DFT results

crystal & symmetry & functional & remark & result \\
\hline
tetragonal ZnIr$_{5}$Mg$_{2}$B$_{2}$ & P4/mbm, no. 127 & r2SCAN & - & states at the Fermi level per eV per atom of its element (Ir 5d) 0.37; states at the Fermi level per eV per atom of its element (Zn 3d) 0.028; states at the Fermi level per eV per atom of its element (B 2p) 0.19 \\
orthorhombic PaBa$_{2}$KS$_{5}$ & Immm, no. 71 & HSE06 & - & calculated band gap 2.47 eV \\
monoclinic CrCeBO$_{5}$ & C2/c, no. 15 & r2SCAN+U & - & electron density of states mass 25 m_e; effective density of conduction states at 300 K 3.1e+21 per cm³; distance to the next conduction band of its spin 0.00 eV; distance to the conduction bottom of the other spin 0.17 eV; hole mass 3.7 m_e; hole density of states mass 6.1 m_e \\
orthorhombic NiSc$_{4}$Si$_{8}$ & Pmm2, no. 25 & r2SCAN & - & elastic constant (C11) 247 GPa; elastic constant (C12) 57.6 GPa; elastic constant (C13) 39.5 GPa; elastic constant (C22) 197 GPa; elastic constant (C23) 66.3 GPa; elastic constant (C33) 139 GPa \\
CuAu5Ga4 & C2/m & r2SCAN & - & elastic constant (C11) 136 GPa; elastic constant (C12) 96.8 GPa; elastic constant (C13) 102 GPa; elastic constant (C22) 94.8 GPa; elastic constant (C23) 80.7 GPa; elastic constant (C33) 191 GPa \\
trigonal InAg$_{2}$Cs$_{3}$F$_{9}$ & P$\bar{3}$m1, no. 164 & r2SCAN & - & energy of formation -2.44 eV/atom \\
Ba4Hg3In & I4/mmm & r2SCAN & - & states at the Fermi level 0.71 per eV per atom \\
rhombohedral SnCo$_{3}$La$_{2}$ & R$\bar{3}$m, no. 166 & r2SCAN & - & interband ε2 (3 eV) 16; interband ε2 (5 eV) 7.3 \\
PbNi3(P2O7)2 & P21/c & r2SCAN+U & - & electron density of states mass 13 m_e; effective density of conduction states at 300 K 1.2e+21 per cm³; distance to the next conduction band of its spin 0.00 eV; hole mass 13 m_e; hole density of states mass 11 m_e; effective density of valence states at 300 K 9e+20 per cm³ \\
rhombohedral ZrTl$_{3}$F$_{7}$ & R3m, no. 160 & r2SCAN & - & bulk modulus 32 GPa \\
triclinic Li$_{5}$Fe$_{2}$C$_{2}$O$_{14}$P$_{2}$ & P1, no. 1 & r2SCAN+U & - & volume 10.5 Å³/atom \\
Cr3Pd7 & C2/m & r2SCAN & metallic, and in good metals electrons carry most of the heat & bulk over shear modulus 2.64; longitudinal sound speed 4.90 km/s; transverse sound speed 2.46 km/s; mean sound speed 2.76 km/s; Debye temperature 335 K; minimum lattice thermal conductivity 0.91 W/(m K) \\
monoclinic PtCu$_{2}$Er$_{2}$Ba$_{3}$O$_{10}$ & C2/m, no. 12 & HSE06 & 4f levels left out & calculated band gap 3.46 eV \\
tetragonal PtRhNi$_{2}$ & I$\bar{4}$m2, no. 119 & r2SCAN & - & magnetisation 0.69 T; spin polarisation at Fermi level -70 % \\
Sc8Ge3Te4S & R-3m & r2SCAN & - & electrons per atom (filled shells, Te 5s) 1.7; band centre from the Fermi level (filled shells, Te 5s) -12.31 eV; electrons per atom (filled shells, Te 5p) 4.7; band centre from the Fermi level (filled shells, Te 5p) -3.92 eV; electrons per atom (filled shells, S 3p) 4.8; band centre from the Fermi level (filled shells, S 3p) -5.16 eV \\
rhombohedral Hf$_{4}$BaTe$_{8}$ & R$\bar{3}$m, no. 166 & HSE06 & - & calculated band gap with spin-orbit coupling 0.00 eV \\
U2O2Cl5 & Cmmm & r2SCAN+U & - & shear modulus 19.3 GPa; Young's modulus 51.0 GPa; Poisson ratio 0.32; density 4.70 g/cm³; hydrostatic bulk modulus 40.4 GPa; universal anisotropy index 17 \\
CsSrBrCl2 & P4/mmm & r2SCAN+rVV10 & - & distance to the next valence band 0.00 eV \\
monoclinic SrLiIBr$_{2}$ & P2$_{1}$/m, no. 11 & r2SCAN+SOC & - & valence spin splitting 0.00 meV; valence spin splitting coefficient α 0.00 eV Å; conduction spin splitting 0.00 meV; conduction spin splitting coefficient α 0.00 eV Å \\
tetragonal Cr$_{3}$Si$_{4}$ & I4/mmm, no. 139 & r2SCAN & - & mean Bader charge (Cr) 0.33 e; mean Bader charge (Si) -0.25 e \\
orthorhombic AlAu$_{8}$Ge$_{2}$ & Immm, no. 71 & r2SCAN & - & reflectance (450 nm) 66 %; reflectance (550 nm) 70 %; reflectance (633 nm) 69 %; reflectance (650 nm) 70 % \\
monoclinic NiCuGe$_{2}$O$_{6}$ & C2/c, no. 15 & r2SCAN+U & - & net moment 0.00 μB/atom \\
hematite (diiron trioxide) & - & r2SCAN+U shifted to the HSE06 gap & - & onset of direct absorption at 1 per μm 3.44 eV; calculated onset above band gap 0.02 eV; onset of direct absorption at 10 per μm 3.57 eV; direct absorption at 589 nm 0.00 per μm; efficiency of an ideal solar cell 0.5 μm thick by direct absorption 1.5 % \\
hexagonal ordered W$_{0.25}$Mo$_{0.75}$Se$_{0.5}$S$_{1.5}$ & P$\bar{6}$m2, no. 187 & r2SCAN+rVV10 & - & mean Bader basin volume (W) 12.9 Å³; mean Bader basin volume (Mo) 12.8 Å³; mean Bader basin volume (Se) 22.9 Å³; mean Bader basin volume (S) 21.2 Å³ \\
monoclinic PuRb$_{2}$O$_{2}$Cl$_{4}$ & C2/m, no. 12 & HSE06 & - & calculated band gap 2.75 eV \\
orthorhombic AgGe$_{2}$SiP$_{4}$ & Fmm2, no. 42 & r2SCAN & - & interband ε2 (0.5 eV) 1.5; interband ε2 (0.75 eV) 2.9; interband ε2 (1 eV) 2.8; interband ε2 (1.25 eV) 3.7; interband ε2 (1.5 eV) 7.1; interband ε2 (2 eV) 8.4 \\
RhBi2 & P21/c & r2SCAN & - & states at the Fermi level per eV per atom of its element (Rh 4d) 0.17; states at the Fermi level per eV per atom of its element (Bi 6s) 0.019; states at the Fermi level per eV per atom of its element (Bi 6p) 0.15 \\
RbOsOCl4 & C2/m & HSE06 & - & calculated least direct gap 1.50 eV \\
K2LaNb6Cl18 & R-3 & r2SCAN & - & quadrupole coupling size (La) 0.430 MHz; highest NQR line (La) 0.092 MHz; field gradient Vzz (Nb) -6.58 ×10²¹ V/m²; field gradient's asymmetry (Nb) 0.36; quadrupole coupling size (Nb) 50.9 MHz; highest NQR line (Nb) 8.40 MHz \\
orthorhombic Sc$_{2}$Ra$_{2}$O$_{5}$ & Pbam, no. 55 & HSE06 & - & calculated band gap 4.01 eV \\
orthorhombic C$_{2}$H$_{8}$Br$_{2}$CdN$_{4}$S$_{2}$ & Pnma, no. 62 & r2SCAN+rVV10 & - & mean Bader charge (Cd) 0.99 e; mean Bader charge (C) 1.05 e; mean Bader charge (N) -1.30 e; mean Bader charge (H) 0.47 e; mean Bader charge (S) -0.16 e; mean Bader charge (Br) -0.66 e \\
monoclinic Hg$_{3}$Te$_{2}$IBr & C2/m, no. 12 & r2SCAN+rVV10 & - & mean Bader basin volume (Hg) 26.3 Å³; mean Bader basin volume (Te) 36.5 Å³; mean Bader basin volume (I) 44.0 Å³; mean Bader basin volume (Br) 36.1 Å³ \\